Simulation summary

## a-GaZnO (Ga:Zn = 2:1), O atom (bonded to 2 Ga and 1 Zn; 3.35 Å from the defect) at an O vacancy (charge 0; the missing O was bonded to 2 Ga and 1 Zn; nearest metals Ga at 1.5 Å, Ga at 1.6 Å, Zn at 2.4 Å, Zn at 3.1 Å and Ga at 3.2 Å)
r2SCAN results
remark: not checked against measurements; a learned potential made the glass; with the core hole its sign may differ
initial-state O 1s core-level shift (CLS) from the mean O binding energy in the defect-free film: -0.02 eV
initial-state chemical shift of the O 1s XPS binding energy from the same atom's defect-free value: -0.26 eV

## RuO₄ adsorption complex on hydroxylated rutile SnO₂(110) (4.7 terminal OH/nm², 4.7 bridging OH/nm²), adsorbed without dissociation, 0.78/nm²
ωB97M-V//r2SCAN+rVV10 results
remark: not checked against measurements; depends on the slab's thickness
E_ads (negative for stable adsorption): -0.44 eV